Calculated properties

formula & symmetry & system & method & remark & result \\
\hline
amorphous In-Zn oxide (In:Zn = 1:3) & - & O atom (bonded to 2 In and 2 Zn; 2.90 Å from the defect) at an O vacancy holding one H (charge -1; as H on metal; the missing O was bonded to 1 In and 3 Zn; nearest metals In at 1.5 Å, Zn at 1.8 Å, Zn at 1.9 Å, Zn at 2.2 Å and In at 3.3 Å) & HSE06 on r²SCAN geometries & such values missed their lab check; a learned potential made the glass; it may ionize in a larger cell; metals trap two of the electrons, and in HSE06 such forms are almost never as stable as charge +1 & nuclear quadrupole coupling constant C_Q of ¹⁷O 1.66 MHz \\
gaseous TeMe(NiPr2) & - & name: (diisopropylamido)(methyl)tellurium & binary-encounter-Bethe (BEB) theory on Hartree-Fock orbitals with an ωB97M-V threshold & this method missed its lab check & peak total electron-impact ionisation cross-section 26.1 Å² \\
α-PbO2-type TiO2 with 1 Ga for Ti and 1 V for Ti in 16 formula units & - & lowest arrangement found, stress-free, space group C2 & r²SCAN+rVV10 & not checked against measurements; the α-PbO2-type cell's phonons weren't tested & mean bond distance around Ti 1.937 angstrom; effective coordination number (ECN) of titanium 5.5; mean bond distance around Ga 1.971 angstrom; effective coordination number (ECN) of gallium 5.9; mean bond distance around V 1.804 angstrom; effective coordination number (ECN) of vanadium 4.5 \\
MeCpPtMe3 + H$_{2}$O$_{2}$ thermal ALD process for Pt on Pt(111) & - & doses: 10 Pa for 2 s then 100 Pa for 10 s, with 5 s purges & a mean-field microkinetic model on r²SCAN+rVV10//rev-vdW-DF2 (worse than guessing on published processes) & this model missed its lab check; the model has no sink for the precursor's carbon, so any that stays limits growth; saturation is unsure, as dense layers rebuild the surface & low-temperature edge of the ALD window for temperatures scanned from 50 to 400 °C 225 °C \\
Co(0001) (clean surface) & - & surface Co atom (bonded to 9 Co, and to O of the adsorbate; 0.2 Å above the adsorbate-free surface's top heavy atom) beside intact adsorbed MeSO3H, adsorption density 1.19 nm⁻² & r²SCAN ΔSCF on r²SCAN+rVV10 geometries & its lab check passed, but had no case like this; at best metastable, as a reacted form is lower; about the mean of a spin-split line & Co 2p3/2 BE shift from the substrate signal -0.14 eV; initial-state component of the Co 2p3/2 binding energy shift with respect to the substrate line -0.16 eV; Co 2p3/2 XPS shift due to final-state effects, measured from the substrate's own peak 0.02 eV \\
aqueous-phase intermediate in acid hydrolysis of the Si-O bond of cluster SiF$_{3}$-OSi(OH)$_{3}$ (SiO$_{2}$ model) with H$_{3}$O⁺ & - & no further explicit waters, etchant at 1 mol/L, associative path; at this point: adduct & B3LYP-D4/C-PCM & - & distance between the central Si and the leaving O 1.833 angstrom \\
wurtzite aluminium nitride & P6$_{3}$mc, no. 186 & complex formed by Ti incorporated on the Al sublattice and Sc incorporated on the Al sublattice, charge 0, spin 1/2, about Cs symmetry, nucleus: Ti with 4 N at 1.96 to 2.04 Å, part of the defect and with the most spin & HSE06 & not checked against measurements & ⁴⁷Ti QCC -34.0 MHz; asymmetry parameter η 0.11 \\
Si(110) surface with each topmost Si atom bonded to one H atom & - & etch step (*Si)(*SiH)Si(OH)2 + H2O(g) + H2O(g) → (*Si)Si(OH)3 + *SiH2 + H2O(g) (H2O breaking the Si-Si chain bond, with a second H2O as the proton's relay; once the site has reacted with 1 H2O), 1.25 nm² slab model & rev-vdW-DF2//r²SCAN+rVV10 & not checked against measurements & co-adsorption energy of the two reactant molecules (negative if bound) -0.96 eV; energy of reaction for infinitely separated reactants and products -0.21 eV; energy of the adsorbed products relative to the separated reactants -0.34 eV; energy required to desorb the volatile reaction product 0.13 eV \\
bixbyite In2O3 & Ia-3 & Ga on In's site next to a vacancy of In, on the In site with 6 O neighbours at a mean 2.19 Å and the In site with 6 O neighbours at a mean 2.19 Å, net spin 2 μB at charge +1 and 1 μB at charge 0 & HSE06 & the same atoms are lower as another defect; the host also self-traps holes; such energies were too low in their lab check & Franck-Condon photoionization energy for hole release from charge +1 1.94 eV \\
oxygen interstitial in melt-quenched amorphous InGaZnO$_{4}$ (270 K/ps) & - & site hosting a peroxide (O–O) dimer at q = 0, O neighbours In at 2.15, 2.21 Å and Zn at 2.36 Å, partner O neighbours Zn at 1.99, 2.12 Å & HSE06 & a learned potential made the glass; not checked against measurements, and a related check on crystals missed; one site in one model & (0/-2) charge transition level above the VBM 1.63 eV \\
H/Ru(0001) (1 ML, fcc hollow) & - & C atom (in C8H22N2Si; bonded to N and 3 C; C-N 1.48 Å, C-C 1.53 Å) of reacted SiH2(NHtBu)2 (turned into C8H23N2Si (with H from the slab, on Ru)), adsorption density 0.63 nm⁻² & r²SCAN ΔSCF on r²SCAN+rVV10 geometries & not checked against measurements; other products may be lower & initial-state part of the C 1s shift (relative to C bonded to N and 3 C in gaseous SiH2(NHtBu)2, after adding the adsorbate-free surface's work function) 1.65 eV \\
O-site Cl dopant in amorphous InGaZnO (In/Ga/Zn = 10/1/1) & - & at the oxygen site with four indium nearest neighbours at 2.15, 2.15, 2.21 and 2.21 Å prior to defect formation & HISS & a learned potential made the glass; not checked against measurements; one site in one model & Fermi level, counted upwards from the conduction band minimum, at which the ion takes two electrons and parts into a neutral O vacancy and a distant ion (charge +1) -0.31 eV \\
amorphous Si$_{2}$N$_{2}$O surface with 1.7 NH$_{2}$/nm², 3.4 OH/nm² and 3.4 NH/nm² & - & etch step (*O)SiF3 + HCl(g) → *OH + SiClF3(g) (HCl breaking the last Si-O back bond; once the site has reacted with 2 HF; the site also has a dative bond to *NH2), reacting Si with initial Si–F 1.64, 1.64, 1.67 Å, Si–N 1.75 Å and Si–O 1.77 Å, 1.77 Å bond cleaved, 1.18 nm² supercell & RPBE//r²SCAN+rVV10 & not checked against measurements; a proton is already shared or passed in the adsorbed state; one patch of a glass that a learned potential made; one site of one small amorphous model; other bonds change too; the reference surface relaxed to a lower form; the surface is metastable, as it has a lower form & ΔE$_{ads}$ prior to reaction (< 0 when bound) -0.20 eV \\
Ag (elemental silver) & Fm$\bar{3}$m, no. 225 & under uniaxial tension along [211], all other stress components relaxed & r²SCAN & past the first instability in r2SCAN & ε$_{trans}$ along [01$\bar{1}$] at ε$_{axial}$ = +10% -2.7 %; ε$_{trans}$ along [01$\bar{1}$] at ε$_{axial}$ = +12.5% -2.9 %; ε$_{trans}$ along [01$\bar{1}$] at ε$_{axial}$ = +15% -3.2 %; ε$_{trans}$ along [01$\bar{1}$] at ε$_{axial}$ = +17.5% -3.4 %; ε$_{trans}$ along [01$\bar{1}$] at ε$_{axial}$ = +20% -3.5 % \\
[As(H$_{2}$PO$_{4}$)$_{2}$(OH)$_{4}$]⁻(aq) & - & octahedral, singlet, ligand bound by 2 phosphoryl O, protonated at phosphoryl O ×4; ligand, in any protonation state: phosphate & ωB97M-V/SMD//B3LYP-D4 with no outer waters & - & HOMO level -10.744 eV; energy of the lowest unoccupied molecular orbital (which may be diffuse) 0.482 eV; continuum solvation energy -309.1 kJ/mol; dipole moment in the center-of-mass frame 16.75 D \\
amorphous In-Ga oxide (In:Ga = 1:1) & - & O atom (neighbours In at 2.13 Å (which has 6 O), In at 2.14 Å (5 O), In at 2.16 Å (6 O)), defect-free, quenched sample 5, 1 eV broadening, energy scale calibrated to ZnO's measured peak & LAK with a full core hole on r²SCAN geometries & such values missed their lab check; a learned potential made the glass & oxygen K-edge XAS onset (0.25 Mb cross-section threshold) 531.37 eV; centre of gravity of the oxygen K-edge X-ray absorption spectrum over 528–548 eV 538.16 eV; energy position of peak 1 of 3 in the O K-edge X-ray absorption near-edge structure 533.1 eV; O K-edge absorption peak energy (2nd of 3 peaks) 538.3 eV; energy of the 3rd of 3 peaks in the O K-edge XAS spectrum 540.4 eV \\
HfO2 & Pca21 & N on O's site next to N on O's site, charge +1, spin 1/2, on the O site with 3 Hf at a mean 2.10 Å and the O site with 3 Hf at a mean 2.10 Å, about C1 symmetry, nucleus: N with 1 N at 1.37 Å and 4 Hf at 2.17 to 2.90 Å, part of the defect, 1.37 Å from the atom with the most spin & r²SCAN on HSE06 geometries & the electron may be partly the host's own & Voronoi spin population of the atom 0.277 electrons \\
short-circuited IrO$_{2}$(100)/Hf$_{0.5}$Zr$_{0.5}$O$_{2}$(001)/IrO$_{2}$(100) capacitor with a polar Pca2_1 film and O-terminated electrodes & - & 8 cation planes thick, ordered alloy, rutile IrO2 strained to fit the film, abrupt single-domain model, polarization counted from cubic fluorite, with 1 O added for each outermost cation at its top interface, at the bottom electrode & spin-polarized r²SCAN+rVV10 on geometries relaxed without spin & the same calculation in r2SCAN+rVV10 missed its lab check; carriers spilled into the film in r2SCAN+rVV10, so barriers and fields reflect a pinned band edge, not the interface; includes any change in the interface's bonding & ΔΦ$_{B}$ for electrons (P away from electrode − P toward electrode) 1.89 eV \\
amorphous gallium-zinc oxide (1:1 Ga:Zn) & - & Ga atom (bonded to 4 O; 3.58 Å from the defect) at an O vacancy holding one H (charge +1; as H on metal; the missing O was bonded to 2 Ga and 1 Zn; nearest metals Zn at 1.9 Å, Ga at 2.0 Å, Ga at 3.1 Å, Zn at 3.3 Å and Zn at 3.5 Å) & HSE06 on r²SCAN geometries & such values missed their lab check; a learned potential made the glass & C_Q (e²qQ/h) of ⁷¹Ga 19.4 MHz \\
GaN(0001) with three Cl for every four top Ga atoms & - & one impact of a neutral 25 eV Ar atom, incidence 0° from the normal, target 0.1 Å from the outermost atom, Cl, straight path 0.13 Å from Cl elevated 2.1 Å above the top and 0.40 Å from Ga at the top, T$_{slab}$ = 0 K & r²SCAN & not checked against measurements; one trajectory, not a mean; too near zero to tell its sign & ΔE from the pre-impact slab and free projectile to the relaxed slab and everything that left it, at rest 0.01 eV \\
amorphous GeSe2 & - & reaction Se-Se + HBr → Se-Br + H-Se of one molecule with one Se-Se bond, at one 2.41 Å bond picked for a low transition state, with the attacked Se bonded to 1 Ge and 1 Se, and the leaving Se to 1 Ge and 1 Se at an angle of 86° to the bond & r²SCAN on r²SCAN+rVV10 geometries & the same calculation in r2SCAN+rVV10 missed its lab check on reaction energies; a learned potential made the glass & energy of reaction from the separated gas molecule and glass, negative when energetically favored 0.90 eV \\
Be/Zr co-doped rocksalt AlN with 12.5% Be and 12.5% Zr on the cation sites & - & stress-free, Al$_{36}$Be$_{6}$Zr$_{6}$N$_{48}$ SQS supercell, one configuration & r²SCAN & not checked against measurements & a-axis lattice constant 4.140 angstrom \\
rhombohedral InGaZnO$_{4}$ (R3m) with Sb substituting for 25% of the Zn (3.1×10²¹ dopants per cm³) & - & structure with Ga and Zn occupying different layers, periodically repeated neutral dopant, undoped r2SCAN lattice parameters, site symmetry 1, scalar-relativistic & HSE06 on r²SCAN geometries & not checked against measurements; the host is distorted throughout the cell; another form is close in energy, and other methods may prefer it; the valence band edge is ill-defined & energy shift upon doping of the lowest component of the split valence band maximum -0.381 eV; spectral weight in the lowest-energy level arising from valence band edge splitting 13 %; doping-induced shift of the second-lowest sublevel of the split valence band edge -0.041 eV; share of the valence-band-edge spectral weight in the second-lowest split level 11 %; third-lowest valence band edge sublevel shift on doping 0.771 eV; spectral weight of the third-lowest component of the split valence band edge 8 % \\
zinc-blende gallium(III) arsenide & - & complex formed by an interstitial H atom and the As vacancy, total magnetization 0 μB (charge 0) and 1 μB (charge -1), defect in a metastable atomic configuration at charges 0 and -1 & HISS & one charge is never the lowest (negative U); such values missed their lab check & vertical excitation energy from the defect level to the CBM, initial charge state -1 0.74 eV; E$_{em}$ for hole capture at q = -1 (vertical, if radiative) 0.98 eV \\